Calculated properties

DFT (PBE) run on LuCo4B4 [P42/nmc] finished: theoretical gap between occupied and unoccupied bands at the sampled k-points (may overestimate the band gap, reported as 0 below 0.1 eV) = 0.00 eV
PBE+U run on Na3Fe2O4 [Cmcm] finished: theoretical gap between occupied and unoccupied bands at the sampled k-points (may overestimate the band gap, reported as 0 below 0.1 eV) = 0.55 eV
DFT (PBE) run on Zr5FeSn3 [P63/mcm] finished: theoretical gap between occupied and unoccupied bands at the sampled k-points (may overestimate the band gap, reported as 0 below 0.1 eV) = 0.00 eV
DFT (PBE) run on ErMn2As2 [Cmcm] (remark: 4f levels left out) finished: theoretical gap between occupied and unoccupied bands at the sampled k-points (may overestimate the band gap, reported as 0 below 0.1 eV) = 0.00 eV
DFT (PBE) run on Y4Ni9Ga5 [R-3m] finished: theoretical gap between occupied and unoccupied bands at the sampled k-points (may overestimate the band gap, reported as 0 below 0.1 eV) = 0.00 eV
r2SCAN meta-GGA run on NdFe3B4O12 [C2] (remark: 4f levels left out) finished: theoretical gap between occupied and unoccupied bands at the sampled k-points (may overestimate the band gap, reported as 0 below 0.1 eV) = 1.63 eV
r2SCAN meta-GGA run on BeNi2O4 [Fd-3m] finished: theoretical gap between occupied and unoccupied bands at the sampled k-points (may overestimate the band gap, reported as 0 below 0.1 eV) = 0.00 eV
r2SCAN meta-GGA run on NaBe3NiF9 [P-6c2] finished: theoretical gap between occupied and unoccupied bands at the sampled k-points (may overestimate the band gap, reported as 0 below 0.1 eV) = 3.57 eV
PBE+U run on CsAg2Fe2F7 [I4/mmm] finished: theoretical gap between occupied and unoccupied bands at the sampled k-points (may overestimate the band gap, reported as 0 below 0.1 eV) = 1.65 eV
DFT (PBE) run on Nd7Mn4InSi12 [P4/m] (remark: 4f levels left out) finished: theoretical gap between occupied and unoccupied bands at the sampled k-points (may overestimate the band gap, reported as 0 below 0.1 eV) = 0.00 eV
DFT (PBE) run on FeCo2B [Pnma] finished: theoretical gap between occupied and unoccupied bands at the sampled k-points (may overestimate the band gap, reported as 0 below 0.1 eV) = 0.00 eV
DFT (PBE) run on Dy3Cr2B2C3 [I4/mmm] (remark: 4f levels left out) finished: theoretical gap between occupied and unoccupied bands at the sampled k-points (may overestimate the band gap, reported as 0 below 0.1 eV) = 0.00 eV